Simulation summary

compound  system  theory  remark  result
wet-etch step in which H₃PO₄ in water breaks the Si-Ge bond of the SiGe cluster model Si(GeH₃)(OH)₂-GeH₃  associative pathway, 3 additional explicit waters, etchant concentration 1 mol/L  ωB97M-V/SMD//B3LYP-D4  this method missed its lab check  ΔG for forming the first intermediate, an adduct, from the separate reactants at 25 °C 56.5 kJ mol⁻¹
H₂O₂-induced oxidation in water of the Si–Sn linkage in a SiF₃–SnH₃ cluster representing SiGeSn  reactants plus 3 explicit H2O, etchant conc. 1 M, multistep oxidative route  LC-ωPBE-D3(BJ)/SMD//B3LYP-D4  this method missed its lab check  ΔG for forming the first intermediate, an adduct, from the separate reactants at 25 °C 29.9 kJ mol⁻¹; ΔG(separated reactants → transition state 2) for forming the Si–O bond at 25 °C 63.5 kJ mol⁻¹; G_rel of intermediate 2 (adduct, 25 °C, reference: reactants at infinite separation) 57.3 kJ mol⁻¹; Gibbs energy of the third transition state relative to the separated reactants (Sn-O forming, Si-Sn breaking, O-O breaking and H transfer, 25 °C) 80.3 kJ mol⁻¹